- rhombohedral ordered In1.5Ga1.5Se4 (R-3m, no. 166), neutral Ga-on-Se antisite defect (Ga_Se) (next to 1 Ga and 3 In), 28 atoms per supercell, pure elements as reference: MACE-MPA-0 (machine-learned potential) formation energy 1.5 eV
- trigonal Ti2Rh3Cu(10-10) (P-3m1, no. 164), 3.7 Å thick film: DFT (r2SCAN) work function 4.2 eV
- monoclinic AgCdGaTe3 (Cm, no. 8): DFT (r2SCAN) (remark: doubtful: the gap is so narrow that the bands may be inverted) hole mass (harmonic mean over directions) 0.130 m_e
- TiMoSi (Pnma): DFT (PBEsol) elastic Debye temperature 547.3 K
- monoclinic LaWN2 (C2/m, no. 12): PET-OMAD-S (machine-learned potential) shear modulus (Hill average) 79.25 GPa, Young's modulus (Hill average) 201.4 GPa, Poisson's ratio (Hill average) 0.270, longitudinal speed of sound in a polycrystal 5.003 km/s, transverse speed of sound in a polycrystal 2.807 km/s, elastic Debye temperature 381.6 K
- monoclinic SrBi2O4 (C2/m, no. 12), Cd substitutional on Bi (Cd_Bi) (site 1 of 2), on 1 of 8 sublattice sites: DD-RSH-CAM (remark: doubtful) calculated widest gap near the Fermi level 3.180 eV
- tetragonal YAg8(101) (I4/mmm, no. 139), 7.6 Å thick film: r2SCAN+SOC (remark: doubtful: it includes the strain energy of another functional's geometry) surface energy 1.0 J/m2
- monoclinic Mg3La2Pd2(100) (C2/m, no. 12), 9.6 Å thick film: MACE-MPA-0 (machine-learned potential) surface energy 0.9 J/m2
- cubic Cs2MoBr6 (Fm-3m, no. 225), Cl substitutional on Br (Cl_Br), on 1 of 24 sublattice sites: r2SCAN+rVV10 density of states within about 0.4 eV of the Fermi level 0.334 states/eV per atom, spin polarisation near the Fermi level 99.88 %, net spin moment of the cell 8 μB, largest spin moment on one atom 1.623 μB
- monoclinic Mg3Ag2Ga9 (C2/m, no. 12), Pb substitutional on Ag (Pb_Ag), on 1 of 4 sublattice sites: r2SCAN+SOC density of states within about 0.4 eV of the Fermi level 0.317 states/eV per atom
- w-AlN, Mn substitutional on Al (Mn_Al), on 1 of 36 sublattice sites: hybrid DFT (HSE06) calculated widest gap near the Fermi level 2.228 eV, calculated gap between filled and empty levels 1.833 eV, net spin moment of the cell 4 μB, largest spin moment on one atom 3.397 μB [observed: undoped AlN (P63mc): band gap 6.28 eV]
- tetragonal GdOCl (P4/nmm, no. 129), S substitutional on Cl (S_Cl), on 1 of 8 sublattice sites: hybrid DFT (HSE06) calculated widest gap near the Fermi level 3.651 eV, calculated gap between filled and empty levels 1.725 eV, net spin moment of the cell 57 μB, largest spin moment on one atom 6.934 μB
- tetragonal ordered W0.75Mo0.25Si2 (P4/mmm, no. 123), Fe substitutional on Mo (Fe_Mo), on 1 of 4 sublattice sites: DFT (PBEsol) density of states within about 0.4 eV of the Fermi level 0.153 states/eV per atom, spin polarisation near the Fermi level 7.47 %, net spin moment of the cell 1.248 μB, largest spin moment on one atom 1.181 μB
- rhombohedral ordered In0.125Ga0.5Al0.375Sb (R3m, no. 160), Pb substitutional on Ga (Pb_Ga) (site 4 of 4), on 1 of 16 sublattice sites: r2SCAN+rVV10 substitution energy 1.3 eV
- hexagonal CaAg2In(10-10) (P6_3/mmc, no. 194), 12.3 Å thick film: SOGGA work function 3.3 eV
- tetragonal Ti2Rh (I4/mmm, no. 139), Mn substitutional on Ti (Mn_Ti), on 1 of 18 sublattice sites: DFT (PBEsol) (remark: doubtful) net spin moment of the cell 1.84 μB